Simulation summary

Compound; Theory; Magnetic moment [Bohr magnetons per atom]
kagome iron monostannide; DFT-r2SCAN; 1.20